DFT results

DFT-LDA run on BaIrAl₂In₂ (#26) (remark: doubtful: it includes the strain energy of another functional's geometry) finished: heat of formation = -0.42 eV atom⁻¹
r²SCAN run on (100) HfNb₂Si₂ surface (#127), 3.4 Å film finished: D(E) averaged from about 0.2 eV below to about 0.2 eV above E_F = 1.430 states/eV per atom
PET-OMAD-S (machine-learned potential) run on Ru₅Pt₄ (#139) (remark: without LO-TO splitting) finished: highest Γ-point phonon frequency = 237 1/cm
PET-OMAD-S+D3(BJ) (machine-learned potential) run on Cs₂SnCl₂I₂ (#139) finished: V/N = 38.7 Å3/atom
GGA-PBEsol run on Ba₃Zr₂TaO₉ (#164), Cl_O center (next to 2 Zr), 1 in 18 finished: substitutional energy = 4.07 eV
r²SCAN run on TiV5 (Cmmm), (100) surface, 4.3 Å film finished: γ_surf = 2.39 J m⁻²
SevenNet-l3i5 (machine-learned potential) run on Ti₅CuSb₃ (#193), As_Sb center, 1 in 12 finished: substitutional energy = -0.63 eV
GGA-PBEsol run on (110) PtCu₂ surface (#141), 7.8 Å film finished: D(E) averaged from about 0.2 eV below to about 0.2 eV above E_F = 0.635 states/eV per atom
GGA-PBEsol run on CaPt₃P (#12), V_Ca⁰ center, 30-atom cell finished: D(E) averaged from about 0.4 eV below to about 0.4 eV above E_F = 0.394 states/eV per atom
r²SCAN run on (010) InGaB₂As₄ surface (#1), 5.5 Å film finished: ionization potential (IP) = 5.30 eV
r²SCAN run on Mg₆ZnGa (#139), Li_Ga center, 1 in 5 (remark: doubtful) finished: substitutional energy = 0.00 eV
GGA-PBEsol run on (112̄0) K₅AuP₂ surface (#166), 5.6 Å film finished: ⟨d_NN⟩ = 2.836 Å, slab thickness between the outermost nuclei = 3.464 Å, shortest nearest-neighbor distance = 2.364 Å